First-principles data

crystal & symmetry & case & method & result \\
\hline
CoNiGeSi & P2$_{1}$ & -2% (001) biaxial strain & DFT-PBE & average volume per atom 11.8 A^3/atom \\
ZrPtNi$_{2}$Si$_{4}$ (zirconium platinum nickel silicide) & Pm & - & MACE-MPA-0 (machine-learned potential) & lowest ω$_{opt}$(Γ) (< 0 if imaginary) 83.21 1/cm \\
IrCuAl$_{4}$ intermetallic & P4/mmm & - & SevenNet-l3i5 (machine-learned potential) & lowest ω$_{opt}$(Γ) (< 0 if imaginary) -41.27 1/cm \\
α-Ga2O3 & R-3c & +1% uniaxial strain along [0001] & AM05 & direction-averaged hole mass m$_{h}$ (harmonic mean) 1.326 m0 \\